First-principles data

Compound, Symmetry, Case, Functional, Lowest optical phonon at the zone centre (negative if imaginary) [cm⁻¹]
monoclinic In3Ga2AlP6, Cm, -, PET-MAD-S 1.6 (machine-learned potential), 58.73
EuBaTi2O6, P4/mmm, -, MACE-MPA-0 (machine-learned potential), -96.12
PbSnO2, -, "nanosheet, biaxial strain ε∥ = +4%", PET-MAD-S 1.6 (machine-learned potential), 88.77
trigonal YSc2N3, P-3m1, +0.8% strain applied along the [1-100] axis, DFT-PBE, 141.1